Compound	Method	Vth [V]	log₁₀ of the leakage current density through the gate stack [A/cm²]	Channel sheet charge density [10¹²/cm²]	Effective work function of the gate electrode (Φ<sub>m</sub>,eff) [eV]	Work per unit area to separate the interface into two free surfaces [J/m²]
WC/2.2 nm HfO<sub>2</sub>/0.75 nm SiO<sub>2</sub> gate stack whose O layer contains 1 C and 2 N	PBE	0.237	-5.71	6.30	4.45	7.17